Task: estimate the CCSD(T)//PBE0-D3(BJ) result for the gas-phase reaction WF5(hmds) → WF5 + hmds (hmds: bis(trimethylsilyl)amido) (remark: not checked against measurements).
Answer: bond dissociation energy at 298 K (as an enthalpy) 367.5 kJ mol⁻¹

Task: estimate the PBE0-D3(BJ) result for the gas-phase reaction Al(mmp)3 → Al(mmp)2 + mmp (mmp: 1-methoxy-2-methyl-2-propoxo) (remark: not checked against measurements).
Answer: bond dissociation energy at 298 K (as an enthalpy) 491.2 kJ mol⁻¹ and ΔS_rxn at 298 K and 1 bar 217 J/(mol K)

Task: estimate the ωB97M-V//PBE0-D3(BJ) result for the gas-phase reaction RuI4 → RuI3 + I (remark: not checked against measurements; unsure, as CCSD(T) disagrees).
Answer: bond dissociation energy at 298 K (as an enthalpy) 138.9 kJ mol⁻¹, Gibbs free energy change of the reaction at 298 K and 1 bar 90 kJ mol⁻¹, Gibbs free energy change of the reaction at 500 K and 1 bar 55 kJ mol⁻¹ and Gibbs free energy change of the reaction at 700 K and 1 bar 20 kJ mol⁻¹

Task: estimate the ωB97M(2)//PBE0-D3(BJ) result for the gas-phase reaction MoCl5(NiPr2) → MoCl5 + NiPr2 (remark: not checked against measurements).
Answer: bond dissociation energy at 298 K (as an enthalpy) 131.8 kJ mol⁻¹

Task: estimate the PBE0-D3(BJ) result for the gas-phase reaction ZnCl2(NMe3) → ZnCl2 + NMe3 (remark: not checked against measurements).
Answer: bond dissociation energy at 298 K (as an enthalpy) 99.0 kJ mol⁻¹ and ΔS_rxn at 298 K and 1 bar 134 J/(mol K)

Task: estimate the PBE0-D3(BJ) result for the gas-phase reaction Rh(Me-amd)3 → Rh(Me-amd)2 + Me-amd (Me-amd: N,N'-dimethylacetamidinato) (remark: not checked against measurements).
Answer: bond dissociation energy at 298 K (as an enthalpy) 232.5 kJ mol⁻¹ and ΔS_rxn at 298 K and 1 bar 211 J/(mol K)

Q: What does ωB97M(2)//PBE0-D3(BJ) give for the gas-phase reaction BMe3(NCMe) → BMe3 + MeCN (NCMe: acetonitrile) (remark: this method missed its lab check)?
A: The bond dissociation energy at 298 K (as an enthalpy) is 15.9 kJ mol⁻¹.

Task: estimate the r²SCAN-D4//PBE0-D3(BJ) result for the gas-phase reaction Ti(MeCp)(NH2)3 → Ti(MeCp)(NH2)2 + NH2 (remark: not checked against measurements).
Answer: bond dissociation energy at 298 K (as an enthalpy) 320.2 kJ mol⁻¹

Q: What does PBE0-D3(BJ) give for the gas-phase reaction Ru(CO)4(PMe3) → Ru(CO)4 + PMe3 (remark: this method missed its lab check)?
A: The bond dissociation energy at 298 K (as an enthalpy) is 199.5 kJ mol⁻¹ and the ΔS_rxn at 298 K and 1 bar is 184 J/(mol K).

Task: estimate the CCSD(T)//PBE0-D3(BJ) result for the gas-phase reaction Ti(NH2)(NMe2)3 → Ti(NMe2)3 + NH2 (remark: not checked against measurements).
Answer: bond dissociation energy at 298 K (as an enthalpy) 388.2 kJ mol⁻¹

Q: What does ωB97M-V//PBE0-D3(BJ) give for the gas-phase reaction MoCl4 → MoCl3 + Cl?
A: The bond dissociation energy at 298 K (as an enthalpy) is 322.0 kJ mol⁻¹, the Gibbs free energy change of the reaction at 298 K and 1 bar is 281 kJ mol⁻¹, the Gibbs free energy change of the reaction at 500 K and 1 bar is 252 kJ mol⁻¹ and the Gibbs free energy change of the reaction at 700 K and 1 bar is 224 kJ mol⁻¹.

Task: estimate the PBE0-D3(BJ) result for the gas-phase reaction Zn(NMe2)2 → Zn(NMe2) + NMe2 (remark: not checked against measurements).
Answer: bond dissociation energy at 298 K (as an enthalpy) 271.9 kJ mol⁻¹ and ΔS_rxn at 298 K and 1 bar 190 J/(mol K)

Q: What does ωB97M-V//PBE0-D3(BJ) give for the gas-phase reaction TiCp2(NMe2)2 → TiCp2(NMe2) + NMe2 (remark: not checked against measurements)?
A: The bond dissociation energy at 298 K (as an enthalpy) is 156.8 kJ mol⁻¹, the Gibbs free energy change of the reaction at 298 K and 1 bar is 97 kJ mol⁻¹, the Gibbs free energy change of the reaction at 500 K and 1 bar is 57 kJ mol⁻¹ and the Gibbs free energy change of the reaction at 700 K and 1 bar is 18 kJ mol⁻¹.

Task: estimate the ωB97M(2)//PBE0-D3(BJ) result for the gas-phase reaction B(OMe)3 → B(OMe)2 + OMe (remark: not checked against measurements).
Answer: bond dissociation energy at 298 K (as an enthalpy) 564.0 kJ mol⁻¹

Task: estimate the r²SCAN-D4//PBE0-D3(BJ) result for the gas-phase reaction PCl2(NiPr2) → PCl2 + NiPr2 (remark: not checked against measurements).
Answer: bond dissociation energy at 298 K (as an enthalpy) 269.4 kJ mol⁻¹

Task: estimate the ωB97M(2)//PBE0-D3(BJ) result for the gas-phase reaction ReI4 → ReI3 + I (remark: a ground state's spin is unsure).
Answer: bond dissociation energy at 298 K (as an enthalpy) 218.8 kJ mol⁻¹

Task: estimate the r²SCAN-D4//PBE0-D3(BJ) result for the gas-phase reaction P(NHtBu)3 → P(NHtBu)2 + NHtBu (remark: not checked against measurements).
Answer: bond dissociation energy at 298 K (as an enthalpy) 282.7 kJ mol⁻¹

Q: What does ωB97M(2)//PBE0-D3(BJ) give for the gas-phase reaction Al(SH)3 → Al(SH)2 + SH (remark: not checked against measurements)?
A: The bond dissociation energy at 298 K (as an enthalpy) is 388.9 kJ mol⁻¹.

Task: estimate the PBE0-D3(BJ) result for the gas-phase reaction LaCp3(NH2Me) → LaCp3 + MeNH2 (remark: not checked against measurements).
Answer: bond dissociation energy at 298 K (as an enthalpy) 81.2 kJ mol⁻¹ and ΔS_rxn at 298 K and 1 bar 150 J/(mol K)

Q: What does r²SCAN-D4//PBE0-D3(BJ) give for the gas-phase reaction BiI2 → BiI + I (remark: not checked against measurements; spin-orbit coupling is treated only roughly)?
A: The bond dissociation energy at 298 K (as an enthalpy) is 160.0 kJ mol⁻¹.

Task: estimate the PBE0-D3(BJ) result for the gas-phase reaction BCl2(OSiH3) → BCl(OSiH3) + Cl (remark: not checked against measurements).
Answer: bond dissociation energy at 298 K (as an enthalpy) 494.0 kJ mol⁻¹ and ΔS_rxn at 298 K and 1 bar 143 J/(mol K)

Q: What does CCSD(T)//PBE0-D3(BJ) give for the gas-phase reaction HfEt4 → HfEt3 + Et (remark: not checked against measurements)?
A: The bond dissociation energy at 298 K (as an enthalpy) is 317.7 kJ mol⁻¹.

Q: What does PBE0-D3(BJ) give for the gas-phase reaction SCl → S + Cl (remark: not checked against measurements)?
A: The bond dissociation energy at 298 K (as an enthalpy) is 295.1 kJ mol⁻¹ and the ΔS_rxn at 298 K and 1 bar is 97 J/(mol K).

Task: estimate the ωB97M(2)//PBE0-D3(BJ) result for the gas-phase reaction Ru(iPr-fmd)2 → Ru(iPr-fmd) + iPr-fmd (iPr-fmd: N,N'-diisopropylformamidinato) (remark: not checked against measurements; a ground state's spin is unsure).
Answer: bond dissociation energy at 298 K (as an enthalpy) 456.6 kJ mol⁻¹

Q: What does ωB97M(2)//PBE0-D3(BJ) give for the gas-phase reaction Lu(NEt2)3 → Lu(NEt2)2 + NEt2 (remark: not checked against measurements)?
A: The bond dissociation energy at 298 K (as an enthalpy) is 352.6 kJ mol⁻¹.

Q: What does PBE0-D3(BJ) give for the gas-phase reaction Hf(NMe2)3(SH) → Hf(NMe2)3 + SH (remark: not checked against measurements)?
A: The bond dissociation energy at 298 K (as an enthalpy) is 416.1 kJ mol⁻¹ and the ΔS_rxn at 298 K and 1 bar is 144 J/(mol K).

Task: estimate the PBE0-D3(BJ) result for the gas-phase reaction Ti(hmds)(OMe)3 → Ti(OMe)3 + hmds (hmds: bis(trimethylsilyl)amido) (remark: not checked against measurements).
Answer: bond dissociation energy at 298 K (as an enthalpy) 363.9 kJ mol⁻¹ and ΔS_rxn at 298 K and 1 bar 257 J/(mol K)

Task: estimate the CCSD(T)//PBE0-D3(BJ) result for the gas-phase reaction GeMe3(tBu) → GeMe3 + tBu.
Answer: bond dissociation energy at 298 K (as an enthalpy) 312.1 kJ mol⁻¹

Task: estimate the ωB97M(2)//PBE0-D3(BJ) result for the gas-phase reaction Ni(OAc)2 → Ni(OAc) + OAc (remark: not checked against measurements; a ground state's spin is unsure).
Answer: bond dissociation energy at 298 K (as an enthalpy) 388.1 kJ mol⁻¹

Task: estimate the PBE0-D3(BJ) result for the gas-phase reaction PCl3 → PCl2 + Cl.
Answer: bond dissociation energy at 298 K (as an enthalpy) 316.3 kJ mol⁻¹ and ΔS_rxn at 298 K and 1 bar 140 J/(mol K)

Task: estimate the ωB97M-V//PBE0-D3(BJ) result for the gas-phase reaction MoCl5(SMe2) → MoCl5 + Me2S (remark: this method missed its lab check).
Answer: bond dissociation energy at 298 K (as an enthalpy) 79.8 kJ mol⁻¹, Gibbs free energy change of the reaction at 298 K and 1 bar 31 kJ mol⁻¹, Gibbs free energy change of the reaction at 500 K and 1 bar -3 kJ mol⁻¹ and Gibbs free energy change of the reaction at 700 K and 1 bar -36 kJ mol⁻¹

Task: estimate the ωB97M-V//PBE0-D3(BJ) result for the gas-phase reaction MoF4 → MoF3 + F.
Answer: bond dissociation energy at 298 K (as an enthalpy) 435.5 kJ mol⁻¹, Gibbs free energy change of the reaction at 298 K and 1 bar 397 kJ mol⁻¹, Gibbs free energy change of the reaction at 500 K and 1 bar 370 kJ mol⁻¹ and Gibbs free energy change of the reaction at 700 K and 1 bar 342 kJ mol⁻¹